Computed values

When BiO$_{6}$RhTi in #149 is calculated with DFT (r2SCAN), the principal component of the electric field gradient at the titanium site is -0.09 ×10²¹ V/m², the electric field gradient asymmetry η at the titanium nucleus is 0.00, the magnitude of C$_{Q}$(Ti) is 0.530 MHz, the highest NQR transition frequency for Ti is 0.114 MHz, the principal component of the electric field gradient at the oxygen site is 9.56 ×10²¹ V/m² and the electric field gradient asymmetry η at the oxygen nucleus is 0.89.

We ran r²SCAN+rVV10 on C$_{6}$H$_{5}$O$_{3}$N in #11 and found that its nearest-neighbour H–O distance is 1.04 angstrom, its nearest-neighbour C–H distance is 1.08 angstrom, its nearest-neighbour C–O distance is 1.21 angstrom, its nearest-neighbour O–N distance is 1.32 angstrom and its nearest-neighbour C–N distance is 1.35 angstrom.

We ran r²SCAN+rVV10 shifted to the HSE06 gap on C14H24Cu2O22 in P-1 and found that its refractive index n (λ → ∞) is 1.62, its high-frequency dielectric constant is 2.62, its index of refraction at 589 nm is 1.63, its birefringence in the long-wavelength limit is 0.136, its birefringence value (Δn) at λ = 589 nm is 0.146 and its Abbe's number is 58.

We ran DFT (r2SCAN) on Ba2Mg16Ag in R3m and found that its G-modulus is 21.9 GPa, its Young's modulus (Y) is 53.9 GPa, its Poisson's coefficient ν is 0.23, its density is 2.58 g/cc, its bulk modulus (K) is 33.2 GPa and its elastic anisotropy (universal index) is 0.09.

We ran r²SCAN+SOC on TiNiSi in F-43m and found that its valence-band spin splitting Δ$_{v}$ is 0.00 meV and its CB spin splitting is 0.00 meV.

We ran DFT (r2SCAN) on CaLa$_{2}$O$_{6}$Zr in #148 and found that its computed band gap E$_{g}$ is 4.80 eV.

When CoHfMg$_{30}$O$_{32}$ in #123 is calculated with r²SCAN+U, the Co 3d orbital occupancy per atom is 7.9, the centre of gravity of the occupied Co 3d states with respect to the top of the valence band is -2.54 eV, the Hf 5d orbital occupancy per atom is 2.4, the centre of gravity of the occupied Hf 5d states with respect to the top of the valence band is -5.86 eV, the O 2p orbital occupancy per atom is 5.5 and the centre of gravity of the occupied O 2p states with respect to the top of the valence band is -7.10 eV.

We ran DFT (r2SCAN) on CeNSb in #129 and found that its g(E$_{F}$) is 0.47 per eV per atom.